DFT (r2SCAN) run on IrPdGe in P4/nmm, (100) surface, 3.8 Å film finished: surface energy = 1.58 J/m²
DFT (PBEsol) run on (1 0 0) WFr₂OCl₅ surface in I4mm, no. 107, 10.7 Å thick layer finished: surface energy = 0.10 J/m²
hybrid DFT (HSE06) run on (0 1 0) AlRh₅ surface in Cmmm, no. 65, 11.4 Å thick layer (remark: doubtful: it includes the strain energy of another functional's geometry) finished: surface energy = 2.28 J/m²
PET-OMAD-S (machine-learned potential) run on (11-20) AgPtRu₂ surface in R3m, no. 160, 6.8 Å thick layer finished: surface energy = 2.36 J/m²
HISS run on (1 1 0) Pt₃RhRu₄ surface in P4mm, no. 99, 9.5 Å thick layer (remark: doubtful: it includes the strain energy of another functional's geometry) finished: surface energy = 3.01 J/m²
HSEsol run on (1 1 0) Zn₂ZrMg surface in Fm-3m, no. 225, 20.7 Å thick layer (remark: doubtful: it includes the strain energy of another functional's geometry) finished: surface energy = 1.37 J/m²
WC run on (11-20) B8 AlP surface, 8.9 Å thick layer (remark: doubtful: it includes the strain energy of another functional's geometry) finished: surface energy = 1.14 J/m²
DFT (PBEsol) run on (0 1 0) VTiZr₃N₅ surface in Imm2, no. 44, 6.7 Å thick layer (remark: not the ground state) finished: surface energy = 1.47 J/m²
DFT (r2SCAN) run on (1 1 0) ZnCu₂GeS₂Se₂ surface in Pmn2₁, no. 31, 10.0 Å thick layer finished: surface energy = 0.30 J/m²
vdW-DF2 run on (0 0 1) NiTi₃ surface in Cmcm, no. 63, 6.1 Å thick layer (remark: doubtful: it includes the strain energy of another functional's geometry) finished: surface energy = 1.63 J/m²
DFT (PBEsol) run on (1 0 0) NiIr₂Ca₂ surface in Immm, no. 71, 6.5 Å thick layer finished: surface energy = 1.55 J/m²
r2SCAN+rVV10+SOC run on Pb3SnSSe3 in Cm, (010) surface, 10.6 Å film (remark: doubtful: it includes the strain energy of another functional's geometry) finished: surface energy = 0.47 J/m²
hybrid DFT (HSE06) run on (1 1 0) ZnPt₅Rh₄ surface in P4/mmm, no. 123, 5.8 Å thick layer (remark: doubtful: it includes the strain energy of another functional's geometry) finished: surface energy = 2.19 J/m²
DFT-LDA run on (1 1 0) SnNiSc surface in F-43m, no. 216, 4.3 Å thick layer finished: surface energy = 1.70 J/m²
hybrid DFT (HSE06) run on (1 1 0) PtCoFe surface in I4mm, no. 107, 9.5 Å thick layer (remark: doubtful: it includes the strain energy of another functional's geometry) finished: surface energy = 2.10 J/m²
r2SCAN+rVV10 run on (1 0 0) NiZnLaGe₂ surface in I-4m2, no. 119, 4.1 Å thick layer finished: surface energy = 1.44 J/m²